DFT results

surface step MoOCl₃* + Al* → MoOCl₂* + AlCl* on an Mo(110) slab carrying 14.3 preadsorbed Al atoms per nm², slab cell with a surface area of 1.12 nm² by optB88-vdW//rev-vdW-DF2 (remark: the same calculation in rev-vdW-DF2 missed its lab check on clean surfaces' barriers; the clean surface's value is doubtful) → energy of the transition state less that on the clean surface, both relative to the gas 2.48 eV
reaction Ru(acac)2(CO)2* + O* → Ru(CH3C(O)CHC(CH2)O)(acac)(CO)2* + OH* on Ru(0001) precovered with 5.0 O per nm², 1.59 nm² cell, acac: acetylacetonate by r2SCAN+rVV10//rev-vdW-DF2 (remark: the same calculation in rev-vdW-DF2 missed its lab check on clean surfaces' barriers; the clean surface's cell may differ in width) → energy of the transition state less that on the clean surface, both relative to the gas 0.73 eV
surface reaction H₂O* → OH* + H* on the (211) face of rhodium at an initial methylcyclopentadienyl (MeCp) coverage of 1.7 nm⁻², slab cell with a surface area of 1.78 nm² by optB88-vdW//rev-vdW-DF2 (remark: the same calculation in rev-vdW-DF2 missed its lab check on clean surfaces' barriers; the layer has a lower arrangement that the search missed; counts from the reactant's rearranged layer; the clean surface's cell may differ in width) → energy of the transition state less that on the clean surface, both relative to the gas 0.04 eV
surface reaction CH₃CH(CH₃)OH* → CH₃CH(CH₃)O* + H* over Ir(111) in the presence of 3.1 adsorbed acac groups per nm², 1.61 nm² cell, acac: acetylacetonate by optB88-vdW//rev-vdW-DF2 (remark: the same calculation in rev-vdW-DF2 missed its lab check on clean surfaces' barriers; the layer has a lower arrangement that the search missed; the search may have missed a lower arrangement of the layer; it binds differently on the clean surface; the clean surface's cell may differ in width) → energy of the transition state less that on the clean surface, both relative to the gas 0.61 eV